Formula	Space group	Functional	Valley splitting of the valence edge in HSE06 [meV]	Excess of the least direct gap over the band gap with spin-orbit coupling in HSE06 [eV]
Cu2ZnGeTe3S	Cm	HSE06 with spin-orbit coupling	0.000	0.21
monoclinic CdSnSbP	Cc	HSE06 with spin-orbit coupling	0.000	0.00
orthorhombic Hg2CdTeSe2	Cmc21	HSE06 with spin-orbit coupling	0.000	0.00